First-principles data

B on Si's site with added H near the interface of Si4O5N2 on Si(001), 1.1 Å into the Si from interface 1 by HSE06 (remark: one site in one model; not checked against measurements) -> energy gained on binding H from an interstitial site 5.5 Å deep in the Si (positive if bound), with E_F at the Si valence-band maximum 1.10 eV, E_b (relative to H_i at 5.5 Å depth in Si, E_F = E_V + E_g/2 of Si, positive if bound) 2.23 eV, binding energy relative to interstitial H at a depth of 5.5 Å in the Si (positive if bound) with the Fermi level at the Si conduction band minimum 1.75 eV